Compound	Space group	Case	Functional	Local spin population from Voronoi analysis [electrons]
diamond cubic Si	Fd3̄m, no. 227	substitutional technetium, charge 0, spin 1/2, about D2d symmetry, nucleus: Si with 4 Si at 2.35 to 2.36 Å, 3.87 Å from the atom with the most spin, mean of 8 alike	DD-PBE0 on HSE06 geometries	0.004